DFT results

With DFT-r2SCAN, we obtain for a monoclinic Ba2AgP2O8(001) slab (C2/m, No. 12) (outermost layer O, subsurface O and Ba) a direction-averaged surface stress (tensile positive) of 0.8 N/m.